DFT results

1. trigonal Li14Mn2Se9 (P-3, No. 147): r²SCAN calculated E_g 2.77 eV
2. monoclinic Pd7Sn3 (C2/m, No. 12): r²SCAN bare intraband plasma frequency ħω_p 4.86 eV, minimum principal-axis bare plasma energy ħω_p,min 4.12 eV, plasmonic figure of merit −ε′/ε″ at 633 nm 0.37, solar absorptance of an opaque sample 38 %, T_lum (film thickness 10 nm) 27 %, hyperbolic spectral bandwidth Δ(ħω) 0.00 eV
3. monoclinic TiAsS4 (P2/m, No. 10): r2SCAN+rVV10 (remark: metallic, and in good metals electrons carry most of the heat) Pugh ratio (K/G) 1.63, speed of longitudinal sound waves 4.52 km s⁻¹, shear sound velocity 2.62 km s⁻¹, Debye velocity 2.91 km s⁻¹, T_D 319 K, lower limit of lattice thermal conductivity 0.74 W m⁻¹ K⁻¹
4. orthorhombic Cs2KInBi2 (Ibam, No. 72): r2SCAN+rVV10 shifted to the HSE06 gap calculated blueshift of the absorption onset from the bandgap 0.19 eV, direct optical absorption onset E_onset at 10 μm⁻¹ 1.65 eV, linear absorption coefficient (direct transitions, 589 nm) 20 per μm, ideal solar cell efficiency for a 0.5 μm thick absorber with direct absorption only 24.3 %
5. monoclinic C6H2BrF3 (Pc, No. 7): r2SCAN+rVV10 ΔH_f -0.48 eV per atom
6. tetragonal PdAl4Ge (I4_1/amd, No. 141): r²SCAN bulk elastic modulus 96 GPa
7. tetragonal Zr6CoRh (I4/mmm, No. 139): r²SCAN 4d orbital population per Zr atom (occupied states) 3.1, centre of gravity of the occupied Zr 4d states with respect to the Fermi energy -1.62 eV, 3d orbital population per Co atom (occupied states) 7.8, centre of gravity of the occupied Co 3d states with respect to the Fermi energy -2.36 eV, 4d orbital population per Rh atom (occupied states) 8.3, centre of gravity of the occupied Rh 4d states with respect to the Fermi energy -3.25 eV
8. monoclinic Ag2Pb2NpO6 (C2/m, No. 12): r2SCAN+U magnetic moment 0.09 μB/atom
9. orthorhombic Y2HfCo (Pnma, No. 62): r²SCAN 4d-projected local density of states at the Fermi level per eV per yttrium atom 0.84, 5d-projected local density of states at the Fermi level per eV per hafnium atom 1.27, 3d-projected local density of states at the Fermi level per eV per cobalt atom 0.59
10. hexagonal Mg3Rh3CuZn2 (P-62m, No. 189): r²SCAN 4d orbital population per Rh atom (occupied states) 8.8, centre of gravity of the occupied Rh 4d states with respect to the Fermi energy -1.93 eV, 3d orbital population per Cu atom (occupied states) 9.9, centre of gravity of the occupied Cu 3d states with respect to the Fermi energy -3.10 eV, 3d orbital population per Zn atom (occupied states) 10, centre of gravity of the occupied Zn 3d states with respect to the Fermi energy -7.11 eV
11. monoclinic Cm4Po3S4 (C2/m, No. 12): r2SCAN+rVV10 hull distance 3 meV atom⁻¹, E_coh 5.07 eV per atom, density 8.84 g/cm3, total magnetic moment 0.00 μB per formula unit, formation energy per atom including spin-orbit coupling -1.713 eV per atom
12. monoclinic C5H5CuIN3O2 (P2_1/c, No. 14): r2SCAN+rVV10 3d orbital population per Cu atom (occupied states) 9.8, barycentre of the filled part of the Cu 3d band referenced to the valence band edge E_v -1.62 eV, 2p orbital population per C atom (occupied states) 2.3, barycentre of the filled part of the C 2p band referenced to the valence band edge E_v -6.69 eV, 2p orbital population per O atom (occupied states) 4.3, barycentre of the filled part of the O 2p band referenced to the valence band edge E_v -5.33 eV